DFT results

AlB2-type NbB₂, Ga replacing Nb, 12.5% Ga-doped by HSE06 hybrid DFT => electronic density of states near the Fermi level (within about 0.4 eV) 0.304 states/eV per atom
(101) Ta₅Pd surface (space group P4/mmm, tetragonal), 12.4 Å slab by HSE06 hybrid DFT => computed E_gap 0.0 eV
LaPtPd₄ (space group Cmmm, orthorhombic) by HSE06 hybrid DFT => computed E_gap 0.0 eV
Sr₂Au₂Bi (space group Cmmm, orthorhombic) by r2SCAN+SOC => electronic density of states near the Fermi level (within about 0.2 eV) 0.284 states/eV per atom
corundum-type V2O3 (space group R-3c), (11-20) surface, 4.8 Å film by DFT (PBEsol) => computed E_gap 0.0 eV [expt.: bulk V2O3 (monoclinic, C2/c): optical gap 0.66 eV (low-temperature insulating phase)]
CaAg₂GeF₈ (space group Cmmm, orthorhombic) by PET-MAD-S 1.6 (machine-learned potential) => lowest optical phonon frequency at Γ (imaginary shown as negative) -55.95 cm^-1
B2 CsH by HSE06 hybrid DFT => computed lowest direct band-gap energy E_dir 3.639 eV [expt.: CsH (Fm-3m): band gap 4.4 eV (at zero pressure)]
VPd₂, (100)-oriented slab, ~12 Å thick, outermost Pd replaced by Pt by DFT (PBEsol) => electronic density of states near the Fermi level (within about 0.2 eV) 0.966 states/eV per atom
HfCo₂P₂ (space group P3̄m1, trigonal) by PBEsol+DMFT => largest persistent d-electron local moment in the paramagnet 0.137 μB, largest instantaneous d-shell magnetic moment 1.379 μB, m*/m_band 1.233
HfNi₂ZnAl₄ (space group I4/mmm, tetragonal), Ti replacing Hf, 1 out of 4 by optB88-vdW (remark: doubtful: it includes the strain energy of another functional's geometry) => ΔE_sub 0.2 eV
Sr2NbN3 (space group C2/c), Si substituting for N (site 3 of 4), 1 in 12 by DFT (PBEsol) => M_tot per cell 1 μB, max. atomic spin moment m_s 0.242 μB
(001) IrInO₄ surface (space group P2₁/c, monoclinic), 13.1 Å slab by r2SCAN+SOC (remark: doubtful: it includes the strain energy of another functional's geometry) => γ_surf 1.5 J m-2
Ti₂CF₂ MXene, neutral C vacancy, 35-site supercell by r2SCAN meta-GGA => electronic density of states near the Fermi level (within about 0.4 eV) 0.434 states/eV per atom
MgHfRhGa (space group F4̄3m, cubic), neutral Ga vacancy, 32-atom supercell, referenced to the pure elements by r2SCAN meta-GGA => ΔE_f 1.2 eV
(001) Ni₃Cu₄ surface (space group C2/m, monoclinic), 10.4 Å slab by r2SCAN meta-GGA => workfunction 4.4 eV
(110) Nb₅Pd₄As₄ surface (space group I4/m, tetragonal), 22.2 Å slab by HSE06 hybrid DFT => computed E_gap 0.0 eV
(110) YbAu₂ surface (space group I4/mmm, tetragonal), 7.8 Å slab by SG4 (remark: doubtful) => electronic density of states near the Fermi level (within about 0.2 eV) 0.287 states/eV per atom
Ba4PI5 (space group C2/m), (100) surface, 10.1 Å film by r2SCAN meta-GGA => valence band maximum below the vacuum level 4.8 eV
NaLaCoWO₆ (space group P2₁/m, monoclinic) by PBEsol+DMFT => largest persistent d-electron local moment in the paramagnet 2.825 μB, largest instantaneous d-shell magnetic moment 2.863 μB
InSbS₃ (space group C2/m, monoclinic), two-dimensional structure, layer number N = 1 by r2SCAN+D3(BJ)-ATM => E_form -0.5 eV/atom
AlSnO3 (space group P-31m), (10-11) surface, 10.8 Å film by HSE06 hybrid DFT => computed lowest direct band-gap energy E_dir 2.697 eV
SnGe₃C₂ (space group P3m1, trigonal), neutral Ge vacancy (site 1 of 3), 24-atom supercell, referenced to the pure elements by r2SCAN+D3(BJ) (remark: doubtful: it includes the strain energy of another functional's geometry) => ΔE_f 0.7 eV
MgNb₄O₁₀ (space group P1, triclinic), Ti replacing Nb (site 4 of 4), 1 out of 8 by TPSS => computed width of the largest electronic gap close to E_F 2.279 eV, computed gap between the highest occupied and lowest unoccupied levels 0.000 eV
(110) HfAu₂Zn surface (space group Fm3̄m, cubic), 9.2 Å slab by HSE06 hybrid DFT => electronic density of states near the Fermi level (within about 0.2 eV) 0.411 states/eV per atom
infinite-layer LaNiO₂ by HSE03 => max. atomic spin moment m_s 1.042 μB
(100) perovskite InCrO₃ surface, 10.7 Å slab by r2SCAN meta-GGA (remark: not the ground state) => E_vac − E_CBM 4.4 eV
(112̄0) KLiHgF₆ surface (space group P312, trigonal), 5.4 Å slab by r2SCAN meta-GGA => γ_surf 0.2 J m-2
Y2FeGa6 (space group Fm-3m) by PET-OMat-S (machine-learned potential) (remark: without LO-TO splitting) => ω_max(Γ) 247 cm^-1
VNi₃Se₄ (space group P4̄3m, cubic), Cr replacing vanadium, 1 out of 4 by r2SCAN meta-GGA => spin polarization near E_F -34.85 %, M_tot per cell 10.3 μB, max. atomic spin moment m_s 1.092 μB
(110) tetragonal AgInSe₂ surface, 8.6 Å slab by HSE06 hybrid DFT => computed lowest direct band-gap energy E_dir 1.986 eV [expt.: bulk AgInSe2 (chalcopyrite, I-42d): band gap 1.24 eV]
Zn₃PBrI₂ (space group Pm, monoclinic), neutral I vacancy (2-fold site), 28-site supercell by HSE06 hybrid DFT => computed width of the largest electronic gap close to E_F 1.434 eV, computed gap between the highest occupied and lowest unoccupied levels 0.885 eV, M_tot per cell 1 μB, max. atomic spin moment m_s 0.246 μB
Y₅Pd₄In (space group P4/mmm, tetragonal), Ca replacing Y (14-fold site), 1 out of 20 by HSE06 hybrid DFT (remark: doubtful) => ΔE_sub 0.4 eV